Computed values

[HSE06 on r2SCAN geometries] non-crystalline In–Ga–Zn oxide with [In]:[Ga]:[Zn] = 1:2:1, O atom (bonded to 2 In and 1 Ga; 3.16 Å from the defect) at interstitial H (charge +1; as a hydroxyl; nearest metals Ga at 2.4 Å, Zn at 2.7 Å, In at 2.7 Å, Ga at 2.8 Å and In at 3.0 Å) (remark: such values missed their lab check; a learned potential made the glass): ¹⁷O quadrupolar coupling constant C_Q = 4.78 MHz
[r2SCAN+rVV10] vacancy-compensated Sr-doped Pca2₁ Hf0.5Zr0.5O2, Sr on 3.12% of cation sites and vacancies on 1.56% of O sites, biaxially strained (0%) (001) film, one Zr16Hf15SrO63 special quasi-random supercell, monodomain state, direction 1 the long axis and direction 3 the polar axis, with P measured from fluorite (remark: not checked against measurements): elastic stiffness coefficient c11 (Voigt notation) = 375 GPa, elastic stiffness coefficient c22 (Voigt notation) = 377 GPa, elastic stiffness coefficient c33 (Voigt notation) = 373 GPa, elastic stiffness coefficient c23 (Voigt notation) = 123 GPa, elastic stiffness coefficient c13 (Voigt notation) = 114 GPa, elastic stiffness coefficient c12 (Voigt notation) = 145 GPa
[RPBE//rev-vdW-DF2] the reaction AlCpI2* → AlI2* + (Cp)* on Al/Sc-terminated Al3Sc(111): activation energy (E_a) relative to the adsorbed reactant state = 0.15 eV, apparent activation barrier, referenced to the gas-phase reactant = -0.74 eV
[HSE06 (partly with r2SCAN force constants) + T-matrix and Boltzmann transport] wurtzite ZnO (P63mc), Au on Zn's site, charge -1, Au relaxed off the site, no free-carrier scattering, 1e20 defects/cm³, averaged over directions (remark: the same calculation in r2SCAN missed its lab check on dopants that give free carriers; the defect's scattering is probably a little low): relative lowering of the 300 K lattice thermal conductivity = 52 %, extra thermal resistivity at T = 300 K = 20 m K/kW
[optB88-vdW//r2SCAN+rVV10] pristine W(110), reaction MoOF4 → MoF4* + O* at a full inhibitor layer of acetic acid (bound by AcOH → C2H3O2* + ½ H2; 7.4 per nm²), surface cell area 1.48 nm² (remark: not checked against measurements; from a constrained structure, not a true saddle; the inhibitors move aside, over an unknown barrier): apparent barrier (transition state vs. separated reactants) = 1.36 eV, change in transition-state energy on inhibition, inhibited minus uninhibited, most favourable site on each surface = 5.00 eV
[ωB97M-V/SMD//B3LYP-D4] H3PO4-assisted Si(NHSiH3)(NH2)2-NHSiH3 + H2O reaction (aqueous Si–N cleavage, silicon nitride cluster model), associative attack at 1 molar etchant, with 3 more water molecules included explicitly (remark: this method missed its lab check; in ωB97M-V/SMD it lies below a neighboring minimum, so is no barrier from that side): Gibbs free energy change at 25 °C from the separated reactants to the third transition state (2 H transfers) = 7.9 kJ mol⁻¹, ΔG(TS4) vs. separated reactants (H transfer, 25 °C) = -22.3 kJ mol⁻¹, Gibbs energy of the hydrogen-transfer transition state TS5 referenced to infinitely separated reactants at 25 °C = -16.9 kJ mol⁻¹
[CCSD(T)//ωB97X-D3(BJ)] electron ionization of gaseous SiF(OH)2 with neutral loss of SiF(OH) to leave OH⁺ and 2 free electrons (remark: not checked against measurements): thermodynamic energy threshold E_thr at 0 K = 16.31 eV
[CCSD(T)//ωB97X-D3(BJ)] the gas-phase dissociative ionization e⁻ + OsS → Os⁺ + S + 2 e⁻ (remark: not checked against measurements; a large triples correction; includes a large, rough spin-orbit shift): thermodynamic energy threshold E_thr at 0 K = 12.23 eV
[r2SCAN+rVV10] wurtzite AlN with Mg on 16.7% of the cation sites and Zr on 16.7% of the cation sites, (0001) film at +3% biaxial strain, one quasi-random Al32Mg8Zr8N48 cell, single domain (remark: this method missed its lab check): d33,eff of a clamped film along the film normal = 21.30 pm/V
[r2SCAN+rVV10] vacancy-compensated Sr-doped Pca2₁ ZrO2, Sr on 6.25% of cation sites and vacancies on 3.12% of O sites, zero stress, one Zr30Sr2O62 SQS supercell, coherent switching path through the t-phase (remark: not checked against measurements; the tetragonal structure is distorted; the reversed state isn't stable): activation energy to reach the tetragonal phase = 22.9 meV per formula unit
[DFT-LDA] antipolar Pbca-ZrO2 with 12.5% of the host cations replaced by antimony and 3.12% of the oxygen sites left vacant to compensate, zero pressure, one Zr28Sb4O62 SQS (remark: not checked against measurements): energy relative to the polar orthorhombic Pca2_1 phase = 10.6 meV per formula unit
[r²SCAN] interstitial Cl in amorphous In2O3, Fermi level at the conduction band minimum, against ½Cl2 (remark: a learned potential made the glass; not checked against measurements): site-to-site variation (standard deviation) of ΔH_f for the defect with charge -1 = 0.44 eV
[rev-vdW-DF2] a 3-layer stack of WSe2 in AbA BcB CbC stacking, sites lettered from the bottom, anions in capitals (remark: not checked against measurements): V_2 − V_1 (mean electrostatic potential at each layer's atoms, layers numbered from the bottom) = -42.0 mV, V_3 − V_2 (mean electrostatic potential at each layer's atoms, layers numbered from the bottom) = -10.8 mV
[r2SCAN+rVV10//rev-vdW-DF2] reaction Ir(MeCp)(chd)* + H* → Ir(chd)* + MeCpH* on Ir(211), MeCpH: 1-methylcyclopentadiene, chd: 1,3-cyclohexadiene (remark: this method puts whole depositions too far uphill): reaction energy at infinite separation of the adsorbed species = -1.08 eV
[r²SCAN] amorphous ternary oxide containing indium and gallium in a mole ratio of 1 to 5, Ga atom (bonded to 4 O; to 5 O without the defect; 2.22 Å from the defect) at an O vacancy holding one H (charge +1; as H on metal; the missing O was bonded to 3 Ga; nearest metals Ga at 2.0 Å, Ga at 2.2 Å, Ga at 2.7 Å, Ga at 3.0 Å and Ga at 3.3 Å) (remark: such values missed their lab check; a learned potential made the glass; includes a lasting rearrangement of the glass): quadrupole interaction constant C_Q of the ⁷¹Ga nucleus = -25.1 MHz, asymmetry η_Q of the quadrupole coupling tensor = 0.13
[PBE0-D3(BJ)//ωB97X-D3(BJ)] gas-phase dissociative ionization e⁻ + SiF3(OiPr) → SiF2(OiPr)⁺ + F + 2 e⁻ (remark: not checked against measurements): thermodynamic energy threshold E_thr at 0 K = 14.43 eV
[rev-vdW-DF2//r2SCAN+rVV10] amorphous Si3N4 film surface with NH2 and NH site densities of 4.3 and 4.3 nm⁻², respectively, reaction N-H* + Ru(EtCp)(dmpd) → N-Ru(EtCp)* + Hdmpd (Ru(EtCp)(dmpd) = (2,4-dimethylpentadienyl)(ethylcyclopentadienyl)ruthenium) at a full inhibitor layer of butanal (bound by butanal → C4H8O*; 0.9 per nm²), surface cell area 1.16 nm² (remark: not checked against measurements; its edge-sharing tetrahedra may be unusually reactive; one patch of a glass that a learned potential made; the slab has a lower form): ΔE_r for forming the adsorbed products from the non-interacting reactants = -0.20 eV, reaction energy from the separated reactants to the separated products = 0.66 eV
[rev-vdW-DF2] a-SiO2 with 4.1 surface OH sites per nm², band of the symmetric C-H stretch of CH3 bonded to Si (3 modes per cell) at the reacting site after the step O-H* + SiMe3Cl → O-SiMe3* + HCl, 1.5 nm² surface cell (remark: one small patch, and a learned potential made the glass; the product may have lower forms): d_avg of the bonds involved in the stretching mode = 1.103 Å
[B2GP-PLYP-D3(BJ)//ωB97X-D3(BJ)] the gas-phase dissociative ionization e⁻ + RuH → Ru + H⁺ + 2 e⁻ (remark: not checked against measurements; an atom's spin-orbit lowering may be too small): thermodynamic energy threshold E_thr at 0 K = 16.10 eV
[r2SCAN+rVV10//rev-vdW-DF2] H-transfer step from adsorbed Ru(C2H5) to the Ru(10-15) surface, Ru(C2H5)* → Ru(C2H4)* + H* (remark: the same calculation in rev-vdW-DF2 missed its lab check; the barrier may be too low, as DFT didn't follow the whole path): activation energy (E_a) relative to the adsorbed reactant state = 0.28 eV
[HSE] zinc-blende GeSi (F-43m), C on Si's site, ordered model, neutral: onsite force constant Φ_ii of the carbon atom along any direction = 13.3 eV/Å²
[ωB97M(2) with measured sublimation enthalpies and rev-vdW-DF2's formation energy of the solid] the reaction MoO2Cl2(g) + 5 SiH3Cl(g) → MoSi2(s) + SiCl2(g) + 2 SiO(g) + 5 H2(g) + 5 HCl(g) (remark: the same calculation in ωB97M-V missed its lab check): reaction enthalpy at 298 K = 4.14 eV
[DD-PBE0] +2 charge state of a peroxide created by self-trapping of holes in a-In-Zn-O (In-to-Zn ratio of 1 to 3), localized within a few Å of a VBM O site, initial d(O–Zn) = 1.90, 1.92, 2.01, 2.06 Å (remark: a learned potential made the glass; not checked against measurements, and a related check on crystals missed; one site in one model): (2+/0) CTL below the CBM = 1.85 eV, (2+/0) CTL above the VBM = 0.99 eV
[binary-encounter-Bethe (BEB) theory on Hartree-Fock orbitals with an ωB97M-V threshold] gaseous SiF2Br2, name: dibromodifluorosilane (remark: not checked against measurements): total cross section for ionization by electron impact at 12 eV = 0.0807 Å², total cross section for ionization by electron impact at 15 eV = 1.20 Å², total cross section for ionization by electron impact at 20 eV = 3.49 Å², total cross section for ionization by electron impact at 30 eV = 7.03 Å², total cross section for ionization by electron impact at 50 eV = 10.1 Å², total cross section for ionization by electron impact at 70 eV = 10.8 Å²